| formula | symmetry | theory | energy of mixing ΔE_mix (reference states: In4GaSb5 and In4GaAs5, both in space group Imm2) [meV/atom] |
|---|---|---|---|
| In4GaSb2As3 | Cm | PBEsol | 8.875 |
| In4GaSbAs4 | #44 | PBEsol+D3(BJ) | 1.199 |